| crystal | system | method | remark | result |
|---|---|---|---|---|
| O-deficient, Be-doped monoclinic HfO2 (P21/c), 6.25% of cation sites holding Be and 3.12% of O sites empty for charge neutrality | cell and ions relaxed to zero stress, single Hf30Be2O62 SQS cell | HSE06 on r2SCAN+rVV10 geometries | not checked against measurements | calculated band gap (counting any defect levels) 5.49 eV |
| layered hexagonal (held flat) GaN with Ca on 8.33% of the cation sites and Ta on 4.17% of the cation sites | stress-free, one quasi-random Ga42Ca4Ta2N48 cell | r2SCAN+rVV10 | the same calculation in HSE06 missed its lab check | calculated band gap (counting any defect levels) 1.72 eV |
| PtS2 on H-MoTe2 (antiparallel heterobilayer, AbA BaC stacking) | stacking sequence read from the bottom up, capital letters denote anions, lattice-matched by strain | LDA | not checked against measurements | calculated band gap 0.71 eV |
| Y-substituted polar orthorhombic ZrO2 with Y on 6.25% of cation sites and 1.56% of the O sites vacant to compensate it | uniform cation-plane-crossing switching path through Pbcm (oxygen crosses), (001) film, ε_biax = +1%, one quasirandom Zr30Y2O63 cell | HSE06 on r2SCAN+rVV10 geometries | - | calculated band gap (at the transition state) 4.59 eV |
| monoclinic (P21/c) Hf0.5Zr0.5O2 with La on 6.25% of the cation sites, Ti on 3.12% of the cation sites and compensating vacancies on 1.56% of the O sites | stress-free, one quasi-random Zr15Hf14La2TiO63 cell | HSE06 on r2SCAN+rVV10 geometries | not checked against measurements | calculated band gap (counting any defect levels) 4.36 eV |
| TiO2:Sc (rutile, 2 Sc_Ti + 1 V_O in 8 f.u.) | Imm2 configuration, lowest in energy of those found, (110) film with biaxial strain η = -2% | DD-PBE0 on r2SCAN+rVV10 geometries | not checked against measurements; for one orientation of the dopants | calculated band gap 4.14 eV |
| AbbA BaC-stacked antiparallel heterobilayer of CdBr2 on InSe | stacking sequence read from the bottom up, capital letters denote anions, lattice-matched by strain | rev-vdW-DF2 with spin-orbit coupling | not checked against measurements | calculated band gap 1.41 eV |
| monoclinic (P21/c) ZrO2 with Y on 3.12% of the cation sites and F on 1.56% of the anion sites | stress-free, one quasi-random Zr31YO63F cell | r2SCAN | not checked against measurements | calculated band gap (counting any defect levels) 4.20 eV |
| rutile TiO2 with 2 Y for Ti and 1 O vacancy in 8 formula units | lowest arrangement found, (110) film clamped to the lattice of IrO2, space group P1 | LDA | not checked against measurements; the rutile cell is partly reconstructed; for one orientation of the dopants | calculated band gap 2.43 eV |
| polar orthorhombic (Pca21) HfO2 with Sm on 6.25% of the cation sites and compensating vacancies on 1.56% of the O sites | stress-free, one quasi-random Hf30Sm2O63 cell, uniform polarization reversal with the polar and spacer layers swapping roles | HSE06 on r2SCAN+rVV10 geometries | another path to the same state is lower; 4f levels left out | calculated band gap (at the transition state) 5.08 eV |
| O-deficient, Y-doped monoclinic Hf0.5Zr0.5O2 (P21/c), 12.5% of cation sites holding Y and 3.12% of O sites empty for charge neutrality | lattice-matched to the polar phase's (001) plane under 0% biaxial strain, own minimum-energy orientation, cation disorder from a single Hf14Zr14Y4O62 SQS | LDA | not checked against measurements | calculated band gap (counting any defect levels) 3.59 eV |
| antipolar orthorhombic (Pbca) Hf0.5Zr0.5O2 with Y on 9.38% of the cation sites and P on 9.38% of the cation sites | stress-free, one quasi-random Hf13Zr13Y3P3O64 cell | HSE06 on r2SCAN+rVV10 geometries | not checked against measurements | calculated band gap (counting any defect levels) 5.14 eV |
| wurtzite GaN with Zr on 18.8% of the cation sites and compensating vacancies on 6.25% of the cation sites | stress-free, one quasi-random Ga36Zr9N48 cell, uniform polarization reversal through the layered hexagonal structure | HSE06 on r2SCAN+rVV10 geometries | includes an atom's hop to another site | calculated band gap (at the transition state) 2.59 eV |
| NaCl-type AlN with 8.33% B and 8.33% Lu substitution on the cation sublattice | cell and ions relaxed to zero stress, single Al40B4Lu4N48 SQS cell | HSE06 on r2SCAN+rVV10 geometries | this method missed its lab check | calculated band gap (counting any defect levels) 4.57 eV |
| tetragonal ZrO2:Ga,Ta (P42/nmc, 3.12% Ga and 3.12% Ta relative to all cations) | cell and ions relaxed to zero stress, single Zr30GaTaO64 SQS cell | HSE06 on r2SCAN+rVV10 geometries | not checked against measurements | calculated band gap (counting any defect levels) 5.52 eV |
| Be-doped tetragonal (P42/nmc) ZrO2 with Be on 3.12% of cation sites and compensating vacancies on 1.56% of O sites | lattice-matched to the polar phase's (111) plane under 0% biaxial strain, own minimum-energy orientation, cation disorder from a single Zr31BeO63 SQS | PBEsol | not checked against measurements | calculated band gap (counting any defect levels) 3.96 eV |
| the 180° domain wall on (10-10) in wurtzite MgTe | the zigzag inversion boundary IDB* | r2SCAN+rVV10 | not checked against measurements; small changes of the gap are unreliable | calculated band gap (of a single domain, on the supercell's k-mesh) 3.16 eV; calculated band gap (with the walls, on the supercell's k-mesh) 3.12 eV; valence band edge relative to a single domain's 0.06 eV; conduction band edge relative to a single domain's 0.01 eV |
| a (001) superlattice of rutile TiO2 and ZrO2 | 2 and 2 cation planes in turn, stress-free, space group I-4 | DD-PBE0 on r2SCAN+rVV10 geometries | not checked against measurements | calculated band gap 3.89 eV |
| Al-substituted polar orthorhombic Hf0.5Zr0.5O2 with Al on 6.25% of cation sites and 1.56% of the O sites vacant to compensate it | lattice-matched to the polar phase's (001) plane under +2% biaxial strain, own minimum-energy orientation, cation disorder from a single Hf15Zr15Al2O63 SQS | r2SCAN+rVV10 | not checked against measurements | calculated band gap (counting any defect levels) 3.97 eV |
| SrTiO3 (perovskite, 4 f.u. cell, 3 Ba in place of Sr) | lowest arrangement found, (001) film clamped to the lattice of SrRuO3, space group P4mm | HSE06 on r2SCAN+rVV10 geometries | not checked against measurements; for one orientation of the dopants | calculated band gap 3.39 eV |
| Mg-doped wurtzite ZnO with Mg on 50% of cation sites | (0001)-oriented film at -2% biaxial strain, single Zn24Mg24O48 special quasirandom structure | LDA | the same calculation in HSE06 missed its lab check | calculated band gap (counting any defect levels) 1.97 eV |
| Nd-doped tetragonal (P42/nmc) ZrO2 with Nd on 6.25% of cation sites and compensating vacancies on 1.56% of O sites | cell and ions relaxed to zero stress, single Zr30Nd2O63 SQS cell | HSE06 on r2SCAN+rVV10 geometries | not checked against measurements; 4f levels left out | calculated band gap (counting any defect levels) 5.57 eV |
| wurtzite AlN with B on 4.17% of the cation sites | (0001) film at -2% biaxial strain, one quasi-random Al46B2N48 cell, lowest unconstrained path found for polarization reversal in 48 formula units | HSE06 on r2SCAN+rVV10 geometries | - | calculated band gap (at the transition state) 5.46 eV |
| polar orthorhombic (Pca21) ZrO2 with Sn on 18.8% of the cation sites | cell and ions relaxed to zero stress, single Zr26Sn6O64 SQS cell | r2SCAN | not checked against measurements | calculated band gap (counting any defect levels) 4.14 eV |